- Sc6P5Se (#12): r²SCAN reflectance (450 nm) 38 %, reflectance (550 nm) 40 %, reflectance (633 nm) 38 %, reflectance (650 nm) 37 %
- Ca5ScMg6 (#71): r²SCAN (remark: metallic, and in good metals electrons carry most of the heat) bulk over shear modulus 1.68, longitudinal sound speed 5.39 km/s, transverse sound speed 3.11 km/s, mean sound speed 3.45 km/s, Debye temperature 332 K, minimum lattice thermal conductivity 0.67 W/(m K)